First-principles data

In₃AlSb₂As₂ (space group R3m), +2.4% biaxial strain in the (0001) plane, other dimensions held; DFT-PBEsol; N(E) within ~0.2 eV of E_F: 0.044 states/eV per atom; strain energy per atom: 12.04 meV per atom; average in-plane normal stress (+ tensile, − compressive): 2.548 GPa
Al₄NAs₂Bi (space group I-4); HISS+SOC; theoretical direct gap E_g,dir: 0.456 eV
Ti₃GaB (space group Pm-3m); rVV10; atomic volume: 15.4 A^3/atom
Cs₂TlVSe₄ (space group I-42m); mBEEF; atomic volume: 37.7 A^3/atom
Ca2V2O7 (space group P-1), -1.5% uniaxial strain along [010]; DFT-r2SCAN (remark: without LO-TO splitting); highest phonon wavenumber at q = 0 (without LO–TO splitting): 954 1/cm
CaTiNi₂ (space group P4/mmm); DFT-PBEsol; lowest optical phonon frequency at Γ (imaginary shown as negative): 112.2 1/cm; e-ph resistivity at 300 K (I ∥ ab): 15.52 micro-ohm cm; ρ_c (phonon-limited, 300 K): 33.44 micro-ohm cm; EPC constant λ: 0.279; mean free path of electrons at 300 K: 6.733 nm
Sr₂SnSe₃ (space group P-3m1); DFT-HSE06; theoretical energy gap: 1.95 eV
Ti₂AlAg (space group P4/mmm); N12 (remark: without LO-TO splitting); highest phonon wavenumber at q = 0 (without LO–TO splitting): 327 1/cm
Fr₂AsOCl₄F (space group I4mm); DFT-HSE06; atomic volume: 30.8 A^3/atom
KTlCu₄Nb₂S₈ (space group Pm), +1% biaxial strain in the (100) plane; MACE-MPA-0 (machine-learned potential); strain energy per atom: 0.642 meV per atom; average in-plane normal stress (+ tensile, − compressive): 0.405 GPa
CdGeTeO6 (space group P312); MACE-MPA-0 (machine-learned potential); atomic volume: 12.5 A^3/atom
Mo₂RhNi (space group I4/mmm); DFT-r2SCAN; e-ph resistivity at 300 K (I ∥ ab): 18.76 micro-ohm cm; ρ_c (phonon-limited, 300 K): 33.33 micro-ohm cm; EPC constant λ: 0.797; mean free path of electrons at 300 K: 5.149 nm